First-principles data

| Compound | Symmetry | Method | Shear modulus [GPa] | Young's modulus [GPa] | Poisson ratio | Density [g/cm³] | Hydrostatic bulk modulus [GPa] | Universal anisotropy index |
|---|---|---|---|---|---|---|---|---|
| tetragonal HfNbAg | P4/nmm, tetragonal | r2SCAN | 53.7 | 143 | 0.33 | 11.1 | 138 | 0.14 |